| Formula | Symmetry | System | Functional | Remark | Result |
|---|---|---|---|---|---|
| lithium cadmium tin telluride Li2CdSnTe4 | I-42m | - | DFT-HSE06 | - | lattice constant a 6.382 Å; lattice constant c 12.91 Å; density 4.772 g/cm³; mean distance to the nearest neighbour 2.757 Å; mean distance from Te to its 4 nearest neighbours 2.775 Å |
| InGaAl4Sb6 | P3m1 | - | PET-MAD-S 1.6 (machine-learned potential) | - | lowest optical phonon at the zone centre (negative if imaginary) 26.60 cm⁻¹; mean lattice thermal conductivity at 300 K 15.88 W/(m K); lattice thermal conductivity across the c axis at 300 K 19.05 W/(m K); lattice thermal conductivity along the c axis at 300 K 9.545 W/(m K); mean lattice thermal conductivity at 300 K with a single isotope of each element 16.16 W/(m K) |
| potassium tin hafnium selenide K2SnHfSe4 | P2/m | - | DFT-r2SCAN | without LO-TO splitting | highest zone-center phonon frequency 184 cm⁻¹ |
| gamma-CsPbI3 | Pnma | -2.4% uniaxial deformation along [100] | DFT-r2SCAN | without LO-TO splitting | highest zone-center phonon frequency 116 cm⁻¹ |
| Fe2PdPtNi4B4 | Amm2 | - | MS1 | - | net magnetic moment 0.4 μB per atom |
| GaAl3N3P | Cm | under biaxial strain of +3% in the (010) plane, other dimensions fixed | DFT-r2SCAN | - | mean distance to the nearest neighbour 1.990 Å; shortest distance from P to its first shell of neighbours 2.240 Å; longest distance from P to its first shell of neighbours 2.295 Å |
| tin lead oxide Sn2PbO6 | Cm | - | DFT-HSE06 | - | hole mass (harmonic mean over directions) 2.624 m_e; shear modulus (Hill average) 49.85 GPa; Young's modulus (Hill average) 132.5 GPa; highest zone-centre vibration of the computed cell 747.4 cm⁻¹; energy of mixing from PbO2 and SnO2 in the C2/m structure 8.606 meV/atom; Poisson's ratio (Hill average) 0.329 |
| Ta5NbN6 | P-62m | - | DFT (LDA) | - | density of states within about 0.4 eV of the Fermi level 0.190 states/eV per atom |